{"formula": "CoCu", "sg": "R-3m", "case": "at 10 gigapascals", "xc": "DFT-PBEsol", "density of states within about 0.2 eV of the Fermi level [states/eV per atom]": 0.979, "mean Fermi velocity [10⁵ m/s]": 3.426, "spin polarisation near the Fermi level [%]": -63.60, "largest spin moment on one atom [μB]": 1.488, "enthalpy relative to the P-3m1 structure [meV/atom]": 91.78}
{"formula": "AgPt₄Zn₃", "sg": "I4/mmm", "xc": "SCAN", "remark": "doubtful: it includes the strain energy of another functional's geometry", "formation energy [eV per atom]": -0.45}